{"compound": "KVF6", "space_group": "R-3", "system": "ion: F, by: vacancy, directions: 3", "method": "a search for hops corrected in HSE06 (with a learned potential, which alone relaxed some or all structures)", "remark": "here with no correction for the supercell's size", "F vacancy migration barrier for 3D diffusion (HSE06) [eV]": 0.25}
{"compound": "ordered Ba0.5Sr0.5HfO3", "space_group": "#123", "method": "HSE", "theoretical E_gap [eV]": 5.3}
{"compound": "Ti3Sn2B4", "space_group": "P-3m1", "system": "(0001) surface", "method": "r²SCAN", "surface energy γ [J/m2]": 0.4}
{"compound": "gadolinium nickel cobalt oxide GdNi3Co4O12", "space_group": "#204", "method": "r²SCAN", "volume [A^3/atom]": 9}
{"compound": "CuLiNaPtSn2", "space_group": "#14", "method": "r²SCAN", "calculated density [g cm⁻³]": 7.22, "ΔE vs. competing phases [meV atom⁻¹]": 106, "cohesive energy [eV/atom]": 3.46, "N(E_F) [per eV per atom]": 0.35}
{"compound": "sodium aluminum carbide NaAlC", "space_group": "#129", "method": "r²SCAN", "magnetic moment [μB/atom]": 0.0}
{"compound": "ScCo7Ga16 intermetallic", "space_group": "#12", "method": "r²SCAN", "K_0 [GPa]": 110}
{"compound": "silver chromium selenide AgCrSe2", "space_group": "#160", "system": "neutral missing Ag atom", "method": "r2SCAN+rVV10", "vacancy-induced change in total magnetic moment [Bohr magnetons]": 0.04}